| Crystal | Space group | System | Functional | Conduction band minimum below the vacuum level [eV] |
|---|---|---|---|---|
| orthorhombic Sr2MgSb2 | Cmc21, #36 | (010) surface plane, 8.8-Å-thick slab | HSE06 | 2.0 |
| Mg2BN2Br | - | (010) slab, ca. 10 Å thick, outermost boron exchanged for gallium | WC | 2.9 |